PET-OMat-S (machine-learned potential) gives a neutral missing scandium atom in SnLiSc (F-43m, No. 216) (supercell size: 24 atoms, reference: pure elements) a formation energy of 0.71 eV.
DFT-r2SCAN predicts that a neutral missing germanium atom in ordered TiSi0.75Ge0.25 (Fmmm, No. 69) (supercell size: 32 atoms, reference: pure elements) has a formation energy of 1.83 eV.
optB88-vdW gives a neutral missing sulfur atom (site 2 of 4) in ordered Mo0.75W0.25S2 (Imm2, No. 44) (supercell size: 24 atoms, reference: pure elements) (remark: doubtful: it includes the strain energy of another functional's geometry) a formation energy of 3.19 eV.
SevenNet-l3i5 (machine-learned potential) gives neutral selenium on the antimony site in NaSbSeTe (R3m, No. 160) (supercell size: 28 atoms, reference: pure elements) a formation energy of 0.86 eV.
SevenNet-0+D3(BJ) (machine-learned potential) gives a neutral Mo vacancy in 2H-MoS2 (P63/mmc) (under +1.5% of biaxial strain in the (0001) plane, 24-atom cell, S-rich) a formation energy of 2.73 eV.
DFT-r2SCAN predicts that a neutral missing cobalt atom (next to 6 Co, 4 Mn and 2 Ni) in NiCo2Mn (Pmm2, No. 25) (supercell size: 32 atoms, reference: pure elements) (remark: doubtful: it includes the strain energy of another functional's geometry) has a formation energy of 1.46 eV.
MACE-MPA-0 (machine-learned potential) gives a neutral missing platinum atom in PtTe (R-3m, No. 166) (in the platinum-rich limit, using a cell of 28 atoms) (remark: doubtful: it includes the strain energy of another functional's geometry) a formation energy of 1.81 eV.
DFT (LDA) predicts that a neutral carbon interstitial in LiC (Immm, No. 71) (in the carbon-rich limit, using a cell of 32 atoms) (remark: doubtful: it includes the strain energy of another functional's geometry) has a formation energy of 2.05 eV.
DFT-r2SCAN predicts that a neutral missing fluorine atom (site 3 of 4) in NiMg3F8 (P2/m, No. 10) (supercell size: 24 atoms, reference: pure elements) (remark: doubtful: it includes the strain energy of another functional's geometry) has a formation energy of 5.48 eV.
DFT-PBEsol gives a neutral missing titanium atom in tetragonal PTO (P4mm, No. 99) (supercell size: 30 atoms, reference: pure elements) a formation energy of 11.96 eV.
PET-MAD-S 1.6 (machine-learned potential) predicts that neutral tantalum on the niobium site in ordered Ta0.5Nb0.5C (R-3m, No. 166) (supercell size: 28 atoms, reference: pure elements) has a formation energy of -0.08 eV.
DFT-PBEsol gives a neutral missing oxygen atom (next to 2 Fe) in ScFeO3 (R32, No. 155) (supercell size: 40 atoms, reference: pure elements) a formation energy of 4.31 eV.
PET-OMat-S (machine-learned potential) predicts that a neutral missing phosphorus atom (next to 2 Ga and 2 In) in AlGaIn2P4 (Pmm2, No. 25) (supercell size: 32 atoms, reference: pure elements) has a formation energy of 2.29 eV.
PW91 predicts that a neutral missing tellurium atom (site 1 of 4) in ZrGeTe4 (Cmc2_1, No. 36) (supercell size: 36 atoms, reference: pure elements) (remark: doubtful: it includes the strain energy of another functional's geometry) has a formation energy of 0.53 eV.
revPBE+D3(BJ) predicts that a neutral H interstitial in AgCu3O2 (R-3m) (24-atom cell, from the pure elements) (remark: doubtful: it includes the strain energy of another functional's geometry) has a formation energy of 0.85 eV.
DFT-r2SCAN predicts that a neutral Ga interstitial in YGa2 (P6/mmm) (24-atom cell, Y-rich) (remark: doubtful: it includes the strain energy of another functional's geometry) has a formation energy of 2.71 eV.
PET-OMAD-S (machine-learned potential) gives neutral arsenic on the indium site (next to 6 Sb) in In3AsSb2 (P-3m1, No. 164) (supercell size: 24 atoms, reference: pure elements) a formation energy of 0.19 eV.
SevenNet-0 (machine-learned potential) predicts that neutral zinc on the silicon site in zinc silicon nitride (R3m, No. 160) ((0001) biaxial strain ε = -1.2% (indexed on the ordered crystal's axes), 28 atoms per cell, elemental reference states) has a formation energy of 2.45 eV.
r2SCAN+D3(BJ) gives a neutral missing oxygen atom (site 3 of 5) in silicon dioxide (C2, No. 5) (in the silicon-rich limit, using a cell of 24 atoms) (remark: doubtful: it includes the strain energy of another functional's geometry) a formation energy of 1.63 eV.
MACE-MPA-0+D3(BJ) (machine-learned potential) predicts that a neutral missing oxygen atom (4-fold site) in TiZrHf2O8 (I-42m, No. 121) (supercell size: 24 atoms, reference: pure elements) has a formation energy of 5.40 eV.
PBE+D3(BJ) predicts that neutral sulfur on the tungsten site (site 2 of 2) in ordered W0.75Mo0.25S2 (Imm2, No. 44) (supercell size: 24 atoms, reference: pure elements) has a formation energy of 5.73 eV.
WC gives a neutral potassium interstitial in Sn2K2O3 (I2_13, No. 199) (supercell size: 28 atoms, reference: pure elements) (remark: doubtful: it includes the strain energy of another functional's geometry) a formation energy of 2.64 eV.
PBEsol+D3(BJ) gives neutral lithium at an interstitial site in BiSbS3 (P-1, No. 2) (supercell size: 30 atoms, reference: pure elements) (remark: doubtful: it includes the strain energy of another functional's geometry) a formation energy of -1.43 eV.
PET-OMat-S (machine-learned potential) gives a neutral Al vacancy in Al4AsP3 (P-43m) (32-atom cell, from the pure elements) a formation energy of 4.94 eV.
PET-OMAD-S (machine-learned potential) gives a neutral missing zirconium atom in TaZrC2 (R-3m, No. 166) (supercell size: 28 atoms, reference: pure elements) a formation energy of 6.70 eV.
DFT-r2SCAN gives neutral arsenic on the aluminum site (site 3 of 3) in AlGaPAs (Pmm2, No. 25) (supercell size: 24 atoms, reference: pure elements) a formation energy of 3.00 eV.
DFT-PBE predicts that neutral boron at an interstitial site in filled skutterudite Fe4LaSb12 (supercell size: 34 atoms, reference: pure elements) has a formation energy of 1.71 eV.
MACE-MPA-0 (machine-learned potential) gives a neutral missing gallium atom (next to 4 As) in ordered GaP0.25As0.75 (Amm2, No. 38) (supercell size: 32 atoms, reference: pure elements) a formation energy of 2.40 eV.
DFT-PBE predicts that a neutral Cu vacancy in Mo6IrCu (P4/mmm) (32-atom cell, from the pure elements) has a formation energy of 2.51 eV.
DFT-PBEsol predicts that neutral hydrogen at an interstitial site in orthorhombic perovskite barium plumbate (supercell size: 30 atoms, reference: pure elements) has a formation energy of -0.98 eV.
DFT-r2SCAN predicts that a neutral In vacancy (site 2 of 4) in In4AlAs5 (Cm) (30-atom cell, from the pure elements) (remark: doubtful) has a formation energy of 3.72 eV.
DFT-PBE predicts that a neutral missing antimony atom in iron(III) antimonate (F222, No. 22) (supercell size: 36 atoms, reference: pure elements) has a formation energy of 6.15 eV.